SiH3Cl on clean CoSi2(111) with a Si-Co-Si trilayer termination, coverage 0.91 per nm², reacted: split into SiH3 (on Co and Si) and Cl (on Co and Si), 1 Si-Cl bond opened
functional: vdW-DF2
remark: not checked against measurements; other products may be lower
reaction energy for chemisorption from the gas, with reaction at the surface (negative = exothermic): -0.03 eV

MoNBr2* → MoNBr* + Br* on the Mo/N-terminated β-Mo2N(001) surface
functional: harmonic transition-state theory on r²SCAN+rVV10//rev-vdW-DF2
remark: the same calculation in rev-vdW-DF2 missed its lab check on barriers; the saddle has no imaginary mode on a rigid slab; an earlier saddle may be higher
log10 of the forward rate constant in s⁻¹ at 200 °C: 11.2
log10 of the forward rate constant in s⁻¹ at 300 °C: 11.4
log10 of the forward rate constant in s⁻¹ at 400 °C: 11.6
log10 of the reverse reaction rate per site in s⁻¹ at unit coverages and 300 °C: 6.8

substitutional As at the Ti site 1.3 Å below the Al-terminated γ-TiAl(110) surface, indices of the four-atom cell
functional: rev-vdW-DF2
As height above the topmost atoms of the clean surface: -1.00 Å
Δr(As) relative to the lattice site: 0.31 Å
d_min(As–Ti): 2.64 Å
d_min(As–Al): 2.77 Å
net charge on arsenic (Bader partitioning): -1.41 e
maximum host-atom displacement: 0.20 Å

amorphous Si3N4 surface with 4.3 NH2 nm⁻² and 4.3 NH nm⁻², reaction Mo(PhEt)2 → Mo(PhEt)* + PhEt (Mo(PhEt)2 = bis(ethylbenzene)molybdenum), 1.16 nm² cell, gas at 10 Pa
functional: transition-state theory on optB88-vdW//r²SCAN+rVV10
remark: r2SCAN+rVV10 missed its lab check on sticking probabilities; a lower path may exist; a structure isn't fully relaxed; an upper limit; crowded by its periodic images; from a constrained structure, not a true saddle; its edge-sharing tetrahedra may be unusually reactive; one patch of a glass that a learned potential made; the slab has a lower form; with estimated vibrations
base-10 logarithm of the per-site net rate in s⁻¹ at 150 °C, assuming no competing reactions: -10.7
base-10 logarithm of the per-site net rate in s⁻¹ at 250 °C, assuming no competing reactions: -9.1
base-10 logarithm of the per-site net rate in s⁻¹ at 350 °C, assuming no competing reactions: -8.1
base-10 logarithm of the per-site net rate in s⁻¹ at 450 °C, assuming no competing reactions: -7.3

amorphous InGaZnO4 surface at a coverage of 6.9 OH per nm², C atom (in C10H31N5Ta; bonded to 3 H and N; one of 10 alike) of reacted Ta(NMe2)5 (turned into C10H31N5Ta (with H from the slab, on Ga and O)), coverage 0.86 per nm²
functional: r²SCAN on r²SCAN+rVV10 geometries
remark: one small patch, and a learned potential made the glass; the surface is metastable, as it has a lower form; other products may be lower
Bader charge on C in the ground state: 0.40 e
C Bader charge (core-hole state, incl. hole charge): -0.78 e
adsorbate's uptake of Bader electrons in response to core ionisation (overstates the charge transfer): 0.13
CLS_max − CLS_min for C 1s over like atoms (initial state): 0.47 eV

OH adsorbed on the Pt(111) surface
functional: rev-vdW-DF2
remark: this method missed its lab check
E_form using H2O gas and H2 gas as references: 0.65 eV

Pca2_1 HfO2 (001) slab in vacuum (2 cation layers), polar axis c, 1×2 cell, with 1 × (O²⁻ added on the positive face and O²⁻ taken off on the negative face) per 52 Å² cell, faces named by its polarization as cut
functional: HSE06 on r²SCAN+rVV10 geometries
remark: not checked against measurements; the film left that phase as it relaxed, and what it became depends on the search; rough, as the bare film leaves this phase
energy of the modified slab minus that of the bare slab, per pair of charges added to the faces: 0.110 eV

gas-phase reaction ZrCl3(NEt2) → ZrHCl3 + EtN=CHMe
functional: PBE0-D3(BJ)
remark: not checked against measurements
molar enthalpy of reaction, Δ_rH_m, at 298 K: 225.4 kJ mol⁻¹
reaction entropy at a temperature of 298 K and a pressure of 1 bar: 177 J/(mol K)